Calculated properties

| formula | case | method | result |
|---|---|---|---|
| initially adsorbate-free W(110) slab with O added at an areal density of 7.1 nm⁻² | recoil ejection of O from the surface, one trajectory with 7.773 eV imparted along the outward normal to the topmost atom, O, held to the surface by 3 O-W bonds, 0.85 nm² surface cell at 0 K | r²SCAN molecular dynamics | force pulling the O back (at 5.77 fs) 5.31 eV/Å; force pulling the O back (at 12.93 fs) 5.11 eV/Å; force pulling the O back (at 23.18 fs) 1.86 eV/Å; force pulling the O back (at 34.53 fs) 1.07 eV/Å; force pulling the O back (at 51.78 fs) 0.41 eV/Å |
| rearranged form of bare β-Ga2O3(010) | recoil ejection of O from the surface, one trajectory with 8.276 eV imparted along the outward normal to the topmost atom, O, held to the surface by 2 O-Ga bonds, 1.37 nm² surface cell at 0 K | r²SCAN molecular dynamics | force pulling the O back (at 73.04 fs) 0.39 eV/Å |
| clean MgO(100) | recoil ejection of O from the surface, kick 25° from the outward normal at a random open azimuth to the O atom, which has 5 O-Mg bonds to the surface and is outermost, 1.41 nm² cell at 0 K, one trajectory after a recoil of 13.17 eV | r²SCAN molecular dynamics | force pulling the O back (at 5.06 fs) 2.39 eV/Å; force pulling the O back (at 9.69 fs) 3.39 eV/Å; force pulling the O back (at 14.81 fs) 3.92 eV/Å; force pulling the O back (at 20.61 fs) 2.93 eV/Å; force pulling the O back (at 27.19 fs) 2.20 eV/Å; force pulling the O back (at 35.82 fs) 1.60 eV/Å |
| HfO2(-111) (monoclinic, clean surface) | recoil ejection of O from the surface, kick 25° from the outward normal at a random open azimuth to the O atom, which has 2 O-Hf bonds to the surface and is outermost, 1.31 nm² cell at 0 K, one trajectory after a recoil of 11.14 eV | r²SCAN molecular dynamics | force pulling the O back (at 5.62 fs) 5.66 eV/Å; force pulling the O back (at 11.32 fs) 5.30 eV/Å; force pulling the O back (at 20.02 fs) 1.49 eV/Å; force pulling the O back (at 28.97 fs) 1.04 eV/Å; force pulling the O back (at 40.68 fs) 0.68 eV/Å; force pulling the O back (at 53.57 fs) 0.38 eV/Å |